| formula | symmetry | case | theory | remark | result |
|---|---|---|---|---|---|
| Pb4 Se2 Sn1 Te3 | Imm2 | +3% equibiaxial strain in (010) | WC | - | electron effective mass m* 0.15 mₑ |
| O1 P2 S2 | C2/m | - | r2SCAN+D3(BJ) | - | formation energy per atom -0.45 eV atom⁻¹ |
| B11 TiAu | P4/nmm | -2% biaxial strain in the (001) plane | rSCAN | - | electronic density of states near the Fermi level (within about 0.2 eV) 0.467 states/eV per atom; average vF 4.458 10⁵ m/s; mean in-plane stress σ∥ (positive = tensile) -2.817 GPa |
| BaAg2GeS3Se | P21 | -3% biaxial strain in the (100) plane | DFT (PBEsol) | - | total energy per atom referenced to zero strain 8.415 meV per atom; mean in-plane stress σ∥ (positive = tensile) -1.839 GPa |
| Br | Immm | - | RPA@r2SCAN | doubtful: it includes the strain energy of another functional's geometry | relative energy vs. the Cmce polymorph 231.1 meV per atom |
| O6 Ta1 Ti1 V2 | R3 | - | r2SCAN meta-GGA | - | magnetic moment 0.50 μB per atom |
| Li2 Na1 O9 Ta3 | P-3m1 | - | MACE-MPA-0 (machine-learned potential) | without LO-TO splitting | highest Γ-point phonon frequency 979 cm⁻¹ |
| Br2 I2 O1 W1 | P1 | - | rev-vdW-DF2 | - | formation energy per atom -1.04 eV atom⁻¹ |
| Cd2 Ge1 Te4 | I-42m | - | HSE06 hybrid DFT | doubtful | hole eff. mass (directional harmonic avg.) 0.349 mₑ |
| Ca2 Mg1 O3 | P-3m1 | - | r2SCAN meta-GGA | without LO-TO splitting | highest Γ-point phonon frequency 573 cm⁻¹ |
| Ni8Mg | I4/mmm | - | EAM (force field) | without LO-TO splitting | highest Γ-point phonon frequency 397 cm⁻¹ |
| Nb2 Si10 Ta1 V2 | I4/mmm | at p = 2.5 GPa | OFR2 | - | electronic density of states near the Fermi level (within about 0.4 eV) 0.367 states/eV per atom |
| Cu3 Hf4 | I4/mmm | - | PET-OMAD-S (machine-learned potential) | - | formation energy per atom -0.16 eV atom⁻¹ |
| Al1 In3 N5 Sc1 | R3m | - | r2SCAN-L | - | calculated lowest direct bandgap 0.636 eV |
| Ag13In3 | Amm2 | - | BEEF-vdW | - | calculated Eg 0.00 eV |
| Ir7Sn | Fm-3m | +2.4% uniaxial strain along [110] | WC | - | calculated Eg 0.00 eV |